Simulation summary

WTe₇O₂₄ in R3̄, #148; DFT-r2SCAN; net moment 0.00 μB per atom
Mn₂FeAg₂ in P4/nmm, #129; DFT-r2SCAN; net moment 0.00 μB per atom
MgP₈Te in P2₁/m, #11; r²SCAN+rVV10; net moment 0.00 μB per atom
ZnWN₂ in P6₃mc, #186; DFT-HSE06; net moment 0.00 μB per atom